First-principles data

- BaMnN$_3$, (100) slab, approximately 8 Å thick, indexed in the ordered unit cell, with Tc on the outermost Mn sites: HSE06 density of states within about 0.2 eV of the Fermi level 0.304 states/eV per atom
- Ru$_3$Cu$_2$Al$_5$ (space group P2/m): PET-OMat-S (machine-learned potential) elastic Debye temperature 500.8 K
- Ba2CuO2F2 (space group I4/mmm): N12 density of states within about 0.4 eV of the Fermi level 0.124 states/eV per atom
- CoNi (space group R$\bar{3}$m), (0001) face, 8.0 Å thick film: HSE06 (remark: doubtful: the run may have ended in a false, metastable or unconverged electronic or spin state) density of states within about 0.2 eV of the Fermi level 0.214 states/eV per atom, spin polarisation near the Fermi level 1.95 %, largest spin moment on one atom 2.128 μB
- Ba$_2$SiS$_4$ (space group P2$_1$/m), Al substituting for Si, on 1 of 4 sublattice sites: r2SCAN lattice constant a 6.761 Å, lattice constant b 6.600 Å, lattice constant c 9.019 Å, mean distance from the doped site to its 4 nearest neighbours 2.244 Å, change in volume per atom -0.371 %
- Ba$_2$Rh (space group P4$_2$/mnm): vdW-DF2 density of states within about 0.4 eV of the Fermi level 0.830 states/eV per atom
- ordered Cs$_{0.75}$Rb$_{0.25}$BrF (space group Amm2): LAK (remark: doubtful: it includes the strain energy of another functional's geometry) energy of mixing from RbBrF and CsBrF in the I4/mmm structure 7.123 meV/atom
- La$_4$Cu$_2$O (space group I4/mmm), (100) face, 12.3 Å thick film: HSE06 calculated band gap 0.0 eV
- Mg2SSe (space group I-42d), (110) surface, 10.2 Å film: HSE06 surface energy 0.5 J/m²
- NaICl$_2$ (space group P6$_3$/mmc), (11$\bar{2}$0) face, 10.9 Å thick film: HSEsol calculated band gap 2.7 eV
- CaCuBi (space group Pnma), (010) surface, 6.9 Å film: HSE06 calculated smallest direct gap 0.491 eV
- Ca$_8$PtIn$_2$ (space group P$\bar{1}$), Sn substituting for In, on 1 of 6 sublattice sites: HSEsol density of states within about 0.4 eV of the Fermi level 0.539 states/eV per atom
- epsilon-GaSe, Pt substituting for Se (site 2 of 2), on 1 of 16 sublattice sites: r2SCAN+rVV10 substitution energy 1.8 eV
- SrMoF$_6$ (space group R$\bar{3}$): r2SCAN (remark: doubtful: the cells may differ in a second way, such as a distortion that only some of them made, so their differences needn't come from the stated change) density of states within about 0.4 eV of the Fermi level 0.460 states/eV per atom
- Sn$_4$PSe$_3$ (space group I4/mmm), (100) face, 11.6 Å thick film: PBEsol calculated band gap 0.0 eV
- RbNaCuAs (space group Ama2): PBEsol energy of formation -0.3 eV per atom
- VReMoO$_8$ (space group P3m1): r2SCAN+rVV10 energy of formation -2.1 eV per atom
- ordered In$_{0.5}$Al$_{0.5}$S$_{0.75}$Se$_{0.25}$, two-dimensional (2D) nanosheet: r2SCAN calculated band gap 2.6 eV
- Co2PdNi2 (space group R-3m), (10-11) surface, 6.6 Å film: r2SCAN density of states within about 0.2 eV of the Fermi level 1.049 states/eV per atom, spin polarisation near the Fermi level -72.12 %, largest spin moment on one atom 2.069 μB
- LiTl$_4$F$_5$ (space group I4/m), O substituting for F (2-fold site), on 1 of 15 sublattice sites: HSE06 (remark: doubtful: the moment doesn't fit the electron count, so bands are partly filled on this k-mesh) calculated widest gap near the Fermi level 2.452 eV, calculated gap between filled and empty levels 0.000 eV, net spin moment of the cell 0.500 μB, largest spin moment on one atom 0.172 μB
- BaPd$_2$Ge (space group R$\bar{3}$m), (11$\bar{2}$0) face, 8.7 Å thick film: PET-OMAD-S (machine-learned potential) surface energy 0.9 J/m²
- ordered PtS$_{0.8}$Se$_{0.6}$Te$_{0.6}$ (space group P3m1): r2SCAN+D3(BJ) lattice constant a 3.758 Å, lattice constant c 25.72 Å
- NiAl (space group P$\bar{3}$m1), neutral vacancy on the Ni sublattice (next to 12 Ni), 54-atom simulation cell, Al-rich chemical potentials: r2SCAN (remark: doubtful: the cells may be in different spin or electronic states, so their differences needn't come from the stated change) defect formation energy 0.7 eV
- Pd$_2$Te$_3$ (space group R$\bar{3}$c), (10$\bar{1}$1) face, 8.6 Å thick film: MGGAC work function 5.2 eV